Computed values

## Zn5S3Te2 (R3m), Cl substituting for S (site 3 of 3), 1 in 12
HSE06 results
calculated widest gap in the density of states around E_F: 0.991 eV
calculated energy of the lowest unoccupied state relative to the highest occupied state: 0.000 eV